First-principles data

C15 HfNi2 / PBE / lowest optical phonon at the zone centre (negative if imaginary): 82.15 cm⁻¹
H1 Nb1 (space group I4/mmm, No. 139), biaxially strained by -0.75% in the (001) plane / PBEsol / lowest optical phonon at the zone centre (negative if imaginary): 341.5 cm⁻¹
Al2 Ga1 (space group P-3m1, No. 164), +3% [0001] uniaxial strain, lateral dimensions fixed / PET-OMAD-S (machine-learned potential) / lowest optical phonon at the zone centre (negative if imaginary): 69.08 cm⁻¹
Ba2 Bi1 O6 Sc1 (space group P4/mmm, No. 123) / SevenNet-0 (machine-learned potential) / lowest optical phonon at the zone centre (negative if imaginary): 69.79 cm⁻¹
Al1 Ga1 N1 Sb1 (space group Pmm2, No. 25) / PBEsol / lowest optical phonon at the zone centre (negative if imaginary): 99.57 cm⁻¹
Br2 Ca2 Cu1 O2, 2D slab, in-plane strain: +1.6%, biaxial / PET-OMAD-S (machine-learned potential) / lowest optical phonon at the zone centre (negative if imaginary): 52.57 cm⁻¹
B20 CoSi (space group P213), +1.5% shear strain between [001] and [110] / MACE-MPA-0+D3(BJ) (machine-learned potential) / lowest optical phonon at the zone centre (negative if imaginary): 197.3 cm⁻¹
Al3 C5 Ta3 (space group P6_3/mmc, No. 194) / SevenNet-l3i5 (machine-learned potential) / lowest optical phonon at the zone centre (negative if imaginary): -141.1 cm⁻¹
ordered HgSe0.5Te0.5 (space group P3m1, No. 156) / PET-OMat-S (machine-learned potential) / lowest optical phonon at the zone centre (negative if imaginary): 21.33 cm⁻¹
Al5 As7 Ga1 In1 (space group Cm, No. 8) / PET-OMat-S (machine-learned potential) / lowest optical phonon at the zone centre (negative if imaginary): 50.06 cm⁻¹
SiC7 (space group P-43m) / PBEsol / lowest optical phonon at the zone centre (negative if imaginary): 521.8 cm⁻¹
wurtzite AlSb (space group P63mc), -1.5% uniaxial strain along [0001] / revPBE+D3(BJ) / lowest optical phonon at the zone centre (negative if imaginary): 41.05 cm⁻¹
C1 Ge3 Si2 Ta2 (space group Cmm2, No. 35) / PET-MAD-S 1.6 (machine-learned potential) / lowest optical phonon at the zone centre (negative if imaginary): 37.61 cm⁻¹
fluorite-type Al2Cu (space group Fm-3m), +3% biaxial strain in the (001) plane / PBE / lowest optical phonon at the zone centre (negative if imaginary): 239.2 cm⁻¹
B1 Ga2 In1 Sb4 (space group P3m1, No. 156) / MACE-MPA-0 (machine-learned potential) / lowest optical phonon at the zone centre (negative if imaginary): 34.26 cm⁻¹
F1 Hf1 N1 (space group F-43m, No. 216) / PBEsol / lowest optical phonon at the zone centre (negative if imaginary): 256.2 cm⁻¹ / mean electronic relative permittivity: 6.068 / long-wavelength refractive index (mean over directions): 2.463 / birefringence (extraordinary less ordinary index): 0.000
AlB2-type HfB2 (space group P6/mmm), +0.8% biaxial strain in the (0001) plane / PBEsol / lowest optical phonon at the zone centre (negative if imaginary): 447.6 cm⁻¹
Cd2 Hg1 S1 Te2 (space group P3m1, No. 156) / PBEsol / lowest optical phonon at the zone centre (negative if imaginary): 21.66 cm⁻¹
As1 Be2 I1 (space group P3m1, No. 156) / PET-OMat-S+D3(BJ) (machine-learned potential) / lowest optical phonon at the zone centre (negative if imaginary): 50.04 cm⁻¹
Ir3 Nb1 (space group Pm-3m, No. 221) / PBE / lowest optical phonon at the zone centre (negative if imaginary): 131.4 cm⁻¹
B1 Bi1 Pd6 Zn1 (space group P-6, No. 174) / SevenNet-l3i5 (machine-learned potential) / lowest optical phonon at the zone centre (negative if imaginary): 15.76 cm⁻¹
VS2, sheet, +0.75% uniaxial strain in its plane, at right angles to a shortest lattice vector / revPBE / lowest optical phonon at the zone centre (negative if imaginary): 192.1 cm⁻¹
Co2 Ni1 Pd1 Si8 (space group C2/m, No. 12) / GFN1-xTB (tight binding) / lowest optical phonon at the zone centre (negative if imaginary): -34.24 cm⁻¹
RuCoPtNi (space group Pmmm) / PBE / lowest optical phonon at the zone centre (negative if imaginary): 122.6 cm⁻¹